matlockite-type yttrium oxychloride, ion: Cu, by: interstitial, directions: 1 by r²SCAN (on a learned potential's structures, which DFT didn't relax again where its forces were small, with any size correction from that potential's own relaxations) → migration barrier for interstitial Cu 0.74 eV
Zn4P6N12S (I-43m, No. 217) by r²SCAN (on a learned potential's structures, which DFT didn't relax again where its forces were small, with any size correction from that potential's own relaxations) → migration barrier for interstitial Cu 1.53 eV
Cr2BaTl2O8 (R-3m, No. 166) by r²SCAN (on a learned potential's structures, which DFT didn't relax again where its forces were small, with any size correction from that potential's own relaxations) → migration barrier for interstitial Cu 0.28 eV
Sr2Ta2O7 (strontium pyrotantalate) (Imma, No. 74), ion: Cu, by: interstitial, directions: 1 by r²SCAN (on a learned potential's structures, which DFT didn't relax again where its forces were small, with any size correction from that potential's own relaxations) → migration barrier for interstitial Cu 1.07 eV
PtCa4O6 (R-3c, No. 167), ion: Cu, by: interstitial, directions: 1 by r²SCAN (on a learned potential's structures, which DFT didn't relax again where its forces were small, with any size correction from that potential's own relaxations) → migration barrier for interstitial Cu 0.55 eV
double perovskite TaScBa2O6, ion: Cu, by: interstitial, directions: 1 by r²SCAN (on a learned potential's structures, which DFT didn't relax again where its forces were small, with any size correction from that potential's own relaxations) → migration barrier for interstitial Cu 0.90 eV
Ca(N3)2 (calcium azide) (Fddd, No. 70) by r²SCAN (on a learned potential's structures, which DFT didn't relax again where its forces were small, with any size correction from that potential's own relaxations) → migration barrier for interstitial Cu 0.25 eV
BaGeSi3O9 (P-6c2, No. 188), ion: Cu, by: interstitial, directions: 1 by r²SCAN (on a learned potential's structures, which DFT didn't relax again where its forces were small, with any size correction from that potential's own relaxations) → migration barrier for interstitial Cu 1.70 eV